crystal, symmetry, case, method, remark, result
α-quartz germanium(IV) oxide, -, "Si–Y defect pair (Si_Ge–Y_Ge), charge 0, spin 1/2, about C1 symmetry, nucleus: O with 1 Ge at 1.80 Å and 1 Y at 2.48 Å, with the most spin", DD-PBE0 on HSE06 geometries, "a lower, rearranged state exists", isotropic part of the ¹⁷O hyperfine tensor -51.5 MHz; anisotropic part b of the ¹⁷O hyperfine interaction (A∥ = a_iso + 2b) -138 MHz; ¹⁷O quadrupole coupling constant -14.7 MHz; ∫(ρ↑ − ρ↓) dV over the atom's Voronoi cell 0.952 electrons
alpha-aluminum(III) oxide, R-3c, "Mg–Zr defect pair (Mg_Al–Zr_Al), charge +1, spin 1/2, about C1 symmetry, nucleus: O with 3 Al at 1.84 to 2.02 Å and 1 Mg at 2.37 Å, with the most spin", r²SCAN on HSE06 geometries, in a test radical the isotropic part was over 25% off the all-electron value, isotropic part of the ¹⁷O hyperfine tensor -74.1 MHz; anisotropic part b of the ¹⁷O hyperfine interaction (A∥ = a_iso + 2b) -83.4 MHz
rutile (titanium(IV) oxide), -, "vanadium at the Ti position, charge 0, spin 1/2, about C2v symmetry, nucleus: O with 2 Ti at 1.90 to 1.98 Å and 1 V at 1.96 Å, 1.96 Å from the atom with the most spin, mean of 4 alike", PBEsol on HSE06 geometries, its structure isn't quite that of the measured centre, isotropic part of the ¹⁷O hyperfine tensor 3.90 MHz; anisotropic part b of the ¹⁷O hyperfine interaction (A∥ = a_iso + 2b) -3.68 MHz; ¹⁷O quadrupole coupling constant -1.66 MHz; ∫(ρ↑ − ρ↓) dV over the atom's Voronoi cell 0.014 electrons
bixbyite diindium trioxide, Ia-3, "Mg–Sn defect pair (Mg_In–Sn_In), charge +1, spin 1/2, on the In site with 6 O at a mean 2.18 Å and the In site with 6 O at a mean 2.19 Å, about C1 symmetry, nucleus: O with 1 Mg at 2.09 Å and 3 In at 2.20 to 2.25 Å, 2.55 Å from the atom with the most spin", DD-PBE0 on HSE06 geometries, -, isotropic part of the ¹⁷O hyperfine tensor -28.1 MHz; anisotropic part b of the ¹⁷O hyperfine interaction (A∥ = a_iso + 2b) -26.5 MHz; ¹⁷O quadrupole coupling constant -2.00 MHz; ∫(ρ↑ − ρ↓) dV over the atom's Voronoi cell 0.158 electrons
polar orthorhombic hafnium(IV) oxide, Pca21, "Y–Y defect pair (Y_Hf–Y_Hf), charge -1, spin 1/2, about C1 symmetry, nucleus: O with 2 Hf at 2.05 to 2.09 Å and 2 Y at 2.19 to 3.02 Å, 2.67 Å from the atom with the most spin", DD-PBE0 on HSE06 geometries, this charge is never the stable one; the electron may be partly the host's own, isotropic part of the ¹⁷O hyperfine tensor -8.69 MHz; anisotropic part b of the ¹⁷O hyperfine interaction (A∥ = a_iso + 2b) -9.71 MHz; ¹⁷O quadrupole coupling constant 1.55 MHz; ∫(ρ↑ − ρ↓) dV over the atom's Voronoi cell 0.056 electrons
α-quartz silicon(IV) oxide, -, "As–Ga defect pair (As_Si–Ga_Si), charge -1, spin 1/2, about C1 symmetry, nucleus: O with 1 As at 1.69 Å and 1 Ga at 1.82 Å, 1.69 Å from the atom with the most spin", HSE06, this charge is never the stable one, isotropic part of the ¹⁷O hyperfine tensor -37.3 MHz; anisotropic part b of the ¹⁷O hyperfine interaction (A∥ = a_iso + 2b) -6.60 MHz; ¹⁷O quadrupole coupling constant -8.44 MHz; EFG asymmetry (Vxx − Vyy)/Vzz 0.49; ∫(ρ↑ − ρ↓) dV over the atom's Voronoi cell 0.033 electrons; integrated s spin density inside the atomic PAW sphere 0.004 electrons
hexagonal lanthanum sesquioxide, P-3m1, "Mn at the La position, charge 0, spin 2, about C1 symmetry, nucleus: O with 1 Mn at 1.89 Å and 3 La at 2.41 to 2.53 Å, 1.89 Å from the atom with the most spin, mean of 2 alike", DD-PBE0 on HSE06 geometries, -, isotropic part of the ¹⁷O hyperfine tensor -0.32 MHz; anisotropic part b of the ¹⁷O hyperfine interaction (A∥ = a_iso + 2b) 2.42 MHz; ¹⁷O quadrupole coupling constant -2.86 MHz; ∫(ρ↑ − ρ↓) dV over the atom's Voronoi cell 0.039 electrons
monoclinic ZrO2, P21/c, "Os on Zr's site, charge +3, spin 1/2, about C1 symmetry, nucleus: O with 1 Os at 1.94 Å and 3 Zr at 2.28 to 2.49 Å, 1.94 Å from the atom with the most spin", PBEsol on HSE06 geometries, -, isotropic part of the ¹⁷O hyperfine tensor -2.92 MHz; anisotropic part b of the ¹⁷O hyperfine interaction (A∥ = a_iso + 2b) -15.2 MHz; ¹⁷O quadrupole coupling constant -5.72 MHz; ∫(ρ↑ − ρ↓) dV over the atom's Voronoi cell 0.092 electrons
rutile SnO2, P42/mnm, "N on O's site next to N on O's site, charge +2, spin 1, about C1 symmetry, nucleus: O with 3 Sn at 2.06 Å, 3.61 Å from the atom with the most spin", HSE06, -, isotropic part of the ¹⁷O hyperfine tensor -6.48 MHz; anisotropic part b of the ¹⁷O hyperfine interaction (A∥ = a_iso + 2b) -2.46 MHz; ¹⁷O quadrupole coupling constant 6.62 MHz; EFG asymmetry (Vxx − Vyy)/Vzz 0.06; ∫(ρ↑ − ρ↓) dV over the atom's Voronoi cell 0.031 electrons; integrated s spin density inside the atomic PAW sphere 0.002 electrons
C-type yttrium sesquioxide, -, "Al at the Y position, charge -1, spin 1/2, on the Y site with 6 O at a mean 2.28 Å, about C1 symmetry, nucleus: O with 4 Y at 2.21 to 2.28 Å, 4.14 Å from the atom with the most spin", r²SCAN on HSE06 geometries, in a test radical the isotropic part was over 25% off the all-electron value, isotropic part of the ¹⁷O hyperfine tensor -16.7 MHz; anisotropic part b of the ¹⁷O hyperfine interaction (A∥ = a_iso + 2b) -3.31 MHz
hafnon (hafnium(IV) silicate), -, "Ti at the Hf position, charge -1, spin 1/2, about D2d symmetry, nucleus: O with 1 Si at 1.61 Å, 1 Ti at 2.12 Å and 1 Hf at 2.20 Å, 2.12 Å from the atom with the most spin, mean of 4 alike", DD-PBE0 on HSE06 geometries, -, isotropic part of the ¹⁷O hyperfine tensor 5.22 MHz; anisotropic part b of the ¹⁷O hyperfine interaction (A∥ = a_iso + 2b) -1.68 MHz; ¹⁷O quadrupole coupling constant 3.01 MHz; ∫(ρ↑ − ρ↓) dV over the atom's Voronoi cell 0.017 electrons
beta-gallium sesquioxide, -, "Mn at the Ga position, charge -1, spin 5/2, on the Ga site with 6 O at a mean 2.00 Å, about Cs symmetry, nucleus: O with 2 Ga at 1.80 to 1.89 Å and 1 Mn at 2.09 Å, 2.09 Å from the atom with the most spin, mean of 2 alike", PBEsol on HSE06 geometries, -, isotropic part of the ¹⁷O hyperfine tensor -9.66 MHz; anisotropic part b of the ¹⁷O hyperfine interaction (A∥ = a_iso + 2b) -1.05 MHz; ¹⁷O quadrupole coupling constant -4.56 MHz; ∫(ρ↑ − ρ↓) dV over the atom's Voronoi cell 0.075 electrons
zircon (ZrSiO4), -, "oxygen divacancy (Vac_O–Vac_O), charge +1, spin 1/2, about C2v symmetry, nucleus: O with 1 Si at 1.65 Å and 2 Zr at 2.15 to 2.29 Å, 1.65 Å from the atom with the most spin, mean of 2 alike", PBEsol on HSE06 geometries, -, isotropic part of the ¹⁷O hyperfine tensor 0.17 MHz; anisotropic part b of the ¹⁷O hyperfine interaction (A∥ = a_iso + 2b) -4.43 MHz; ¹⁷O quadrupole coupling constant -2.26 MHz; ∫(ρ↑ − ρ↓) dV over the atom's Voronoi cell 0.028 electrons
ordered Hf0.5Zr0.5O2, Pc, "Al–H defect pair (Al_Hf–H_i), polar orthorhombic phase, Hf and Zr in alternate (001) planes, charge +1, spin 1/2, about C1 symmetry, nucleus: O with 2 Zr at 2.13 to 2.33 Å and 2 Hf at 2.17 to 2.22 Å, 2.75 Å from the atom with the most spin", DD-PBE0 on HSE06 geometries, "a lower, rearranged state exists", isotropic part of the ¹⁷O hyperfine tensor -4.40 MHz; anisotropic part b of the ¹⁷O hyperfine interaction (A∥ = a_iso + 2b) -4.02 MHz; ¹⁷O quadrupole coupling constant -1.49 MHz; ∫(ρ↑ − ρ↓) dV over the atom's Voronoi cell 0.021 electrons
wurtzite zinc monoxide, -, "Ag–S defect pair (Ag_Zn–S_O), charge 0, spin 1/2, about C3v symmetry, nucleus: O with 4 Zn at 2.01 to 2.02 Å, 2.67 Å from the atom with the most spin", HSE06, -, isotropic part of the ¹⁷O hyperfine tensor -22.1 MHz; anisotropic part b of the ¹⁷O hyperfine interaction (A∥ = a_iso + 2b) -4.86 MHz; ¹⁷O quadrupole coupling constant -0.70 MHz; EFG asymmetry (Vxx − Vyy)/Vzz 0.00; ∫(ρ↑ − ρ↓) dV over the atom's Voronoi cell 0.031 electrons; integrated s spin density inside the atomic PAW sphere 0.003 electrons